Relaxed structures from a DFT study of Mo(CO)6 adsorbed on bare TiN(111), ending in Ti

They can include metastable forms and reference structures, such as a clean host or a free molecule. Learned potentials proposed many of the starting structures, and made any amorphous part.

A slab (C6MoN36O18Ti48), relaxed in r2SCAN+rVV10 with the first 48 atoms held:
109
Lattice="10.3475 0 0 -5.1737 8.9612 0 0 0 29" pbc="T T F"
O 1.725 0 5
O 6.898 0 5
O -0.862 1.494 5
O 4.311 1.494 5
O 1.725 2.987 5
O 6.898 2.987 5
O -0.862 4.481 5
O 4.311 4.481 5
O -3.449 5.974 5
O 1.725 5.974 5
O -0.862 7.468 5
O 4.311 7.468 5
Ti 3.449 0 5.95
Ti 8.623 0 5.95
Ti 0.862 1.494 5.95
Ti 6.036 1.494 5.95
Ti -1.725 2.987 5.95
Ti 3.449 2.987 5.95
Ti 0.862 4.481 5.95
Ti 6.036 4.481 5.95
Ti -1.725 5.974 5.95
Ti 3.449 5.974 5.95
Ti -4.311 7.468 5.95
Ti 0.862 7.468 5.95
N 0 0 7.17
N 5.174 0 7.17
N 2.587 1.494 7.17
N 7.761 1.494 7.17
N 0 2.987 7.17
N 5.174 2.987 7.17
N -2.587 4.481 7.17
N 2.587 4.481 7.17
N 0 5.974 7.17
N 5.174 5.974 7.17
N -2.587 7.468 7.17
N 2.587 7.468 7.17
Ti 1.725 0 8.389
Ti 6.898 0 8.389
Ti -0.862 1.494 8.389
Ti 4.311 1.494 8.389
Ti 1.725 2.987 8.389
Ti 6.898 2.987 8.389
Ti -0.862 4.481 8.389
Ti 4.311 4.481 8.389
Ti -3.449 5.974 8.389
Ti 1.725 5.974 8.389
Ti -0.862 7.468 8.389
Ti 4.311 7.468 8.389
N 3.455 0 9.612
N 0.859 1.502 9.612
N 6.029 1.5 9.634
N 3.471 3.012 9.627
N 8.621 2.98 9.643
N 0.872 4.481 9.643
N 6.066 4.486 9.636
N -1.705 5.948 9.643
N 3.45 5.985 9.631
N 0.846 7.443 9.636
N -4.309 7.466 9.61
N 3.419 8.957 9.629
Ti 2.6 1.51 10.791
Ti 0.003 2.986 10.837
Ti 5.176 5.968 10.839
Ti -2.571 7.436 10.777
Ti 0.01 8.954 10.838
Ti 5.157 8.96 10.79
Ti 7.73 1.502 10.877
Ti 5.223 3.028 10.883
Ti -2.53 4.463 10.935
Ti 2.601 4.511 10.879
Ti -0.01 5.916 10.933
Ti 2.527 7.448 10.886
N 1.708 0.037 11.966
N 4.345 1.535 12.034
N 9.472 1.475 12.017
N 1.753 2.992 12.02
N -3.452 5.987 12.014
N -0.869 7.479 12.014
N 4.266 7.462 12.033
N 6.934 2.961 12.136
N 4.351 4.502 12.104
N 1.736 5.933 12.135
N 1.691 8.941 12.103
N -0.856 4.478 12.221
Ti 8.68 0.022 13.227
Ti 3.384 0.13 13.185
Ti 3.413 2.953 13.23
Ti -4.38 7.593 13.184
Ti 5.987 1.409 13.252
Ti 0.871 1.497 13.252
Ti 8.663 2.885 13.251
Ti 0.938 4.405 13.251
Ti 6.1 4.501 13.262
Ti 3.561 5.983 13.254
Ti 0.822 7.429 13.261
Ti -1.848 6.203 13.443
O 5.321 5.985 14.431
O -0.074 8.841 14.431
C 0.024 0.01 14.573
O 9.641 1.208 14.63
C 2.579 1.481 14.578
O 1.908 2.713 14.634
C 6.679 6.251 14.678
C -0.983 7.798 14.678
Mo -3.163 8.474 15.378
C 1.277 0.776 16.714
C -2.51 7.338 16.956
O 0.831 1.542 17.443
O -2.15 6.71 17.838

A slab (C6MoN36O18Ti48), relaxed in r2SCAN+rVV10 with the first 48 atoms held:
109
Lattice="10.3475 0 0 -5.1737 8.9612 0 0 0 29" pbc="T T F"
O 1.725 0 5
O 6.898 0 5
O -0.862 1.494 5
O 4.311 1.494 5
O 1.725 2.987 5
O 6.898 2.987 5
O -0.862 4.481 5
O 4.311 4.481 5
O -3.449 5.974 5
O 1.725 5.974 5
O -0.862 7.468 5
O 4.311 7.468 5
Ti 3.449 0 5.95
Ti 8.623 0 5.95
Ti 0.862 1.494 5.95
Ti 6.036 1.494 5.95
Ti -1.725 2.987 5.95
Ti 3.449 2.987 5.95
Ti 0.862 4.481 5.95
Ti 6.036 4.481 5.95
Ti -1.725 5.974 5.95
Ti 3.449 5.974 5.95
Ti -4.311 7.468 5.95
Ti 0.862 7.468 5.95
N 0 0 7.17
N 5.174 0 7.17
N 2.587 1.494 7.17
N 7.761 1.494 7.17
N 0 2.987 7.17
N 5.174 2.987 7.17
N -2.587 4.481 7.17
N 2.587 4.481 7.17
N 0 5.974 7.17
N 5.174 5.974 7.17
N -2.587 7.468 7.17
N 2.587 7.468 7.17
Ti 1.725 0 8.389
Ti 6.898 0 8.389
Ti -0.862 1.494 8.389
Ti 4.311 1.494 8.389
Ti 1.725 2.987 8.389
Ti 6.898 2.987 8.389
Ti -0.862 4.481 8.389
Ti 4.311 4.481 8.389
Ti -3.449 5.974 8.389
Ti 1.725 5.974 8.389
Ti -0.862 7.468 8.389
Ti 4.311 7.468 8.389
N 3.421 0 9.644
N 8.64 0.011 9.617
N 0.874 1.502 9.641
N 6.032 1.493 9.618
N -1.708 3.004 9.629
N 3.465 2.977 9.63
N 0.859 4.486 9.617
N 6.048 4.475 9.643
N -1.753 5.98 9.642
N 3.467 5.968 9.617
N -4.309 7.469 9.641
N 0.849 7.47 9.607
Ti 7.76 1.52 10.808
Ti 2.585 4.457 10.808
Ti -0.038 5.986 10.834
Ti 2.581 7.468 10.773
Ti -0.036 8.953 10.833
Ti 0.037 0.002 10.858
Ti 2.585 1.516 10.904
Ti 0.024 3.019 10.887
Ti 5.2 2.961 10.886
Ti 7.762 4.464 10.906
Ti 5.211 5.976 10.858
Ti -2.63 7.474 10.918
N 6.854 0.022 11.925
N 1.68 5.959 11.924
N -0.831 1.496 12.006
N 4.344 4.485 12.006
N 4.269 7.471 12.043
N 4.311 1.505 12.106
N 1.764 2.967 12.105
N 6.939 3.014 12.104
N -0.862 4.476 12.107
N -0.879 7.471 12.106
N -3.44 6 12.182
N -3.442 8.942 12.183
Ti 8.477 0.074 13.182
Ti 6.091 1.487 13.197
Ti 0.918 4.501 13.197
Ti -1.613 5.939 13.248
Ti 3.301 5.914 13.184
Ti 0.953 7.475 13.192
Ti 3.565 0.044 13.25
Ti 0.835 1.443 13.292
Ti 8.667 2.891 13.257
Ti 3.494 3.1 13.254
Ti 6.006 4.542 13.292
Ti 5.741 7.474 13.487
O 5.434 0.019 14.508
O 0.26 5.971 14.509
C 10.04 0.059 14.608
O -0.773 1.366 14.587
O 4.397 4.616 14.587
C 4.865 5.923 14.609
C 1.684 5.992 14.614
C 1.686 8.956 14.615
Mo 3.067 7.474 15.356
C 1.583 7.481 16.67
C 4.359 7.478 16.955
O 0.683 7.487 17.379
O 5.076 7.483 17.843

A slab (C6MoN36O18Ti48), relaxed in rev-vdW-DF2 with the first 48 atoms held:
109
Lattice="10.362 0 0 -5.181 8.9737 0 0 0 29.0406" pbc="T T F"
O 1.727 0 5.007
O 6.908 0 5.007
O -0.863 1.496 5.007
O 4.317 1.496 5.007
O 1.727 2.991 5.007
O 6.908 2.991 5.007
O -0.863 4.487 5.007
O 4.317 4.487 5.007
O -3.454 5.982 5.007
O 1.727 5.982 5.007
O -0.863 7.479 5.007
O 4.317 7.479 5.007
Ti 3.454 0 5.958
Ti 8.635 0 5.958
Ti 0.863 1.496 5.958
Ti 6.045 1.496 5.958
Ti -1.727 2.991 5.958
Ti 3.454 2.991 5.958
Ti 0.863 4.487 5.958
Ti 6.045 4.487 5.958
Ti -1.727 5.982 5.958
Ti 3.454 5.982 5.958
Ti -4.317 7.479 5.958
Ti 0.863 7.479 5.958
N 0 0 7.18
N 5.181 0 7.18
N 2.591 1.496 7.18
N 7.772 1.496 7.18
N 0 2.991 7.18
N 5.181 2.991 7.18
N -2.591 4.487 7.18
N 2.591 4.487 7.18
N 0 5.982 7.18
N 5.181 5.982 7.18
N -2.591 7.479 7.18
N 2.591 7.479 7.18
Ti 1.727 0 8.401
Ti 6.908 0 8.401
Ti -0.863 1.496 8.401
Ti 4.317 1.496 8.401
Ti 1.727 2.991 8.401
Ti 6.908 2.991 8.401
Ti -0.863 4.487 8.401
Ti 4.317 4.487 8.401
Ti -3.454 5.982 8.401
Ti 1.727 5.982 8.401
Ti -0.863 7.479 8.401
Ti 4.317 7.479 8.401
N 3.459 0 9.626
N 0.859 1.506 9.628
N 6.038 1.503 9.647
N 3.477 3.017 9.64
N 6.076 4.493 9.65
N 3.454 5.994 9.645
N -4.315 7.476 9.624
N 0.846 7.453 9.65
N 3.422 8.969 9.642
N 8.633 2.984 9.657
N 0.874 4.487 9.656
N -1.708 5.956 9.657
Ti 2.603 1.515 10.804
Ti -2.576 7.448 10.8
Ti 5.161 8.973 10.803
Ti 7.739 1.502 10.892
Ti 0.001 2.993 10.856
Ti 5.233 3.03 10.898
Ti -2.535 4.466 10.949
Ti 2.606 4.518 10.893
Ti -0.006 5.925 10.947
Ti 5.184 5.975 10.852
Ti 2.532 7.455 10.9
Ti 0.01 8.966 10.851
N 1.712 0.035 11.985
N 9.486 1.478 12.039
N 1.754 2.996 12.042
N -3.454 5.996 12.039
N -0.872 7.488 12.039
N 4.271 7.473 12.049
N 4.351 1.537 12.05
N 4.355 4.505 12.127
N 1.697 8.953 12.126
N 6.942 2.961 12.173
N 1.743 5.941 12.172
N -0.859 4.486 12.261
Ti 8.697 0.021 13.234
Ti 3.393 0.131 13.189
Ti 3.415 2.952 13.237
Ti 5.971 7.6 13.189
Ti 5.989 1.401 13.265
Ti 0.877 1.489 13.255
Ti 8.677 2.888 13.267
Ti 0.939 4.407 13.266
Ti 6.106 4.52 13.266
Ti 3.577 5.991 13.267
Ti 0.812 7.448 13.265
Ti -1.851 6.211 13.449
O 5.334 5.994 14.476
O -0.077 8.849 14.478
C 0.029 0.008 14.603
C 2.581 1.478 14.605
O 9.655 1.205 14.659
O 1.913 2.713 14.662
C 6.691 6.266 14.705
C -0.99 7.81 14.705
Mo -3.162 8.477 15.399
C 1.293 0.765 16.752
C -2.51 7.338 16.975
O 0.854 1.528 17.5
O -2.148 6.707 17.865

A slab (C6MoN36O18Ti48), relaxed in vdW-DF2 with the first 48 atoms held:
109
Lattice="10.6041 0 0 -5.3021 9.1834 0 0 0 29.7192" pbc="T T F"
O 1.768 0 5.124
O 7.069 0 5.124
O -0.883 1.531 5.124
O 4.418 1.531 5.124
O 1.768 3.061 5.124
O 7.069 3.061 5.124
O -0.883 4.592 5.124
O 4.418 4.592 5.124
O -3.535 6.122 5.124
O 1.768 6.122 5.124
O -0.883 7.653 5.124
O 4.418 7.653 5.124
Ti 3.534 0 6.098
Ti 8.837 0 6.098
Ti 0.883 1.531 6.098
Ti 6.186 1.531 6.098
Ti -1.768 3.061 6.098
Ti 3.534 3.061 6.098
Ti 0.883 4.592 6.098
Ti 6.186 4.592 6.098
Ti -1.768 6.122 6.098
Ti 3.534 6.122 6.098
Ti -4.418 7.653 6.098
Ti 0.883 7.653 6.098
N 0 0 7.348
N 5.302 0 7.348
N 2.651 1.531 7.348
N 7.953 1.531 7.348
N 0 3.061 7.348
N 5.302 3.061 7.348
N -2.651 4.592 7.348
N 2.651 4.592 7.348
N 0 6.122 7.348
N 5.302 6.122 7.348
N -2.651 7.653 7.348
N 2.651 7.653 7.348
Ti 1.768 0 8.597
Ti 7.069 0 8.597
Ti -0.883 1.531 8.597
Ti 4.418 1.531 8.597
Ti 1.768 3.061 8.597
Ti 7.069 3.061 8.597
Ti -0.883 4.592 8.597
Ti 4.418 4.592 8.597
Ti -3.535 6.122 8.597
Ti 1.768 6.122 8.597
Ti -0.883 7.653 8.597
Ti 4.418 7.653 8.597
N 0.882 1.536 9.847
N -4.415 7.652 9.849
N 3.538 0 9.85
N 6.179 1.535 9.87
N 3.556 3.084 9.863
N 8.835 3.053 9.879
N 0.893 4.591 9.879
N 6.213 4.596 9.873
N -1.749 6.096 9.88
N 3.537 6.132 9.868
N 0.869 7.63 9.873
N 3.506 9.178 9.864
Ti -2.63 7.612 11.042
Ti 10.587 -0.001 11.056
Ti 2.662 1.547 11.058
Ti 7.92 1.54 11.143
Ti 0.007 3.051 11.088
Ti 5.353 3.101 11.15
Ti 2.663 4.625 11.145
Ti 5.308 6.113 11.107
Ti 0.009 9.172 11.105
Ti -2.587 4.573 11.208
Ti -0.014 6.058 11.205
Ti 2.591 7.63 11.151
N 1.748 0.041 12.275
N 9.705 1.51 12.316
N 4.452 1.568 12.338
N 1.798 3.066 12.318
N -3.539 6.136 12.308
N 4.374 7.645 12.336
N -0.891 7.666 12.307
N 7.106 3.034 12.448
N 4.457 4.609 12.407
N 1.778 6.079 12.447
N 1.736 9.161 12.405
N -0.879 4.59 12.54
Ti 8.895 0.018 13.549
Ti 3.45 0.141 13.528
Ti -4.49 7.8 13.527
Ti 6.136 1.44 13.574
Ti 0.886 1.542 13.588
Ti 3.5 3.023 13.552
Ti 8.883 2.959 13.562
Ti 0.954 4.508 13.56
Ti 6.246 4.61 13.578
Ti 3.65 6.127 13.575
Ti 0.845 7.614 13.575
Ti -1.923 6.403 13.812
O 5.467 6.129 14.787
O -0.08 9.043 14.789
C 0.016 0.015 14.934
C 2.639 1.526 14.936
O 9.861 1.216 15.002
O 1.983 2.784 15.006
C 6.842 6.397 15.04
C -0.997 7.985 15.039
Mo -3.272 8.736 15.803
C 1.29 0.842 17.188
C -2.609 7.584 17.439
O 0.856 1.594 17.95
O -2.255 6.962 18.34
